Calculated properties

[r²SCAN] Pd2AgSi4 in R-3m: electronic DOS at the Fermi energy = 0.33 per eV per atom
[r²SCAN] YNi6P4 in P-6m2: dNN(Ni–P) = 2.23 Å, dNN(Y–P) = 2.80 Å
[r2SCAN+rVV10] Cs2ReO2S2 in C2/c: average Bader charge of Cs = 0.85 e, average Bader charge of Re = 2.04 e, average Bader charge of O = -1.03 e, average Bader charge of S = -0.85 e
[r2SCAN+rVV10 shifted to the HSE06 gap] K2BiAlTe4 in I-42m: long-wavelength refractive index = 2.88, electronic dielectric constant = 8.31, refractive index n (λ = 589 nm) = 3.44, optical birefringence (λ → ∞) = 0.532, birefringence at a wavelength of 589 nm = 0.576, direct absorption onset at α = 1 μm⁻¹ = 1.86 eV